{"formula": "rhombohedral PAt3", "sg": "R-3", "xc": "TASK", "electron effective mass [mₑ]": 0.35}
{"formula": "rhombohedral Cu2Au3", "sg": "R-3m", "case": "at the lattice parameters of Pd3Cu2", "xc": "PET-OMAD-S (machine-learned potential)", "C44 [GPa]": 38.74, "ν_H": 0.410, "longitudinal wave velocity of the polycrystalline aggregate [km s⁻¹]": 4.542, "aggregate shear-wave velocity V_S [km s⁻¹]": 1.772, "Debye temperature from elastic constants [K]": 251.7}
{"formula": "Ti3VMo4Pd4", "sg": "P-1", "xc": "r2SCAN meta-GGA", "ρ [g/cc]": 9.113, "⟨d_NN⟩ [Å]": 2.618, "a [Å]": 6.301, "lattice parameter b [Å]": 6.301, "unit cell dimension c [Å]": 9.739}
{"formula": "tetragonal Au2Hf", "sg": "I4/mmm", "xc": "rVV10", "DOS within ~0.2 eV of E_F [states/eV per atom]": 0.509, "mean Fermi speed [10⁵ m/s]": 2.935}
{"formula": "monoclinic C8H18N2O4", "sg": "C2/m", "xc": "HSE06+D3(BJ)", "theoretical E_gap [eV]": 6.92}
{"formula": "monoclinic Cu2KRb3Sb2", "sg": "Pm", "case": "-1.2% strain applied along the [100] axis", "xc": "DFT (PBEsol)", "remark": "doubtful", "hole conductivity effective mass (directional harmonic mean) [mₑ]": 1.888}
{"formula": "rhombohedral OsSrF6", "sg": "R-3", "xc": "r2SCAN meta-GGA", "V/N [A^3/atom]": 13.0}
{"formula": "monoclinic Au2NaCs3Sb2", "sg": "Pm", "xc": "DFT (PBEsol)", "electron effective mass [mₑ]": 0.50}
{"formula": "trigonal BiCr2Te6", "sg": "P-31m", "case": "(0001)-layered antiferromagnetic order", "xc": "DFT-LDA", "remark": "doubtful: it includes the strain energy of another functional's geometry", "energy referenced to the state obtained from a ferromagnetic (FM) initial guess [meV per Cr atom]": -41.23}
{"formula": "cubic SbRuO3", "sg": "Pm-3m", "xc": "BEEF-vdW", "remark": "doubtful", "DOS within ~0.2 eV of E_F [states/eV per atom]": 0.777, "electron spin polarization in an energy window around E_F [%]": -48.03, "largest local spin magnetic moment μ_spin [μB]": 0.803}
{"formula": "triclinic HgZn4SeTe4", "sg": "P1", "case": "ε_biax = +1.6% in the (001) plane", "xc": "r²SCAN0", "theoretical E_gap [eV]": 2.33}
{"formula": "cubic MgCu4Zr", "sg": "F-43m", "xc": "HSE06 hybrid DFT", "formation energy [eV/atom]": -0.11}
{"formula": "cubic TaZrBa2O6", "sg": "Fm-3m", "xc": "HSE06 hybrid DFT", "formation energy [eV/atom]": -3.17}
{"formula": "orthorhombic MnZnO2F2", "sg": "Cmmm", "xc": "DFT-LDA", "net magnetization [μB/atom]": 0.50}
{"formula": "orthorhombic PtNi5Fe4", "sg": "Amm2", "xc": "r2SCAN meta-GGA", "theoretical E_gap [eV]": 0.00}
{"formula": "Ba2GaO3Br", "sg": "P4/nmm", "xc": "MS1", "hole conductivity effective mass (directional harmonic mean) [mₑ]": 1.778}